According to r2SCAN+U, triclinic Fe3VSb2P6O24 (space group P1) has a formation energy of -2.19 eV atom⁻¹.
At the r2SCAN+rVV10 shifted to the HSE06 gap level, triclinic C22H22Cl2CuN2O8S2 (space group P-1) shows a refractive index in the long-wavelength limit of 1.78, a clamped-ion dielectric permittivity ε(∞) of 3.16, a refractive index at 589 nm of 1.82, a long-wavelength refractive-index anisotropy of 0.346, a Δn at 589 nm of 0.396 and an Abbe coefficient of 24.
According to r2SCAN+rVV10, monoclinic Hg2SO4 (space group P2/c) has an effective electron mass at 7° to the a direction of 0.23 m_e, an effective electron mass at 7° to the ab-plane normal of 0.61 m_e and an electron effective mass along b of 0.66 m_e.
At the r2SCAN+rVV10 level, C8H3F2MnO5 (space group P21/c) shows a formation energy of -0.65 eV atom⁻¹.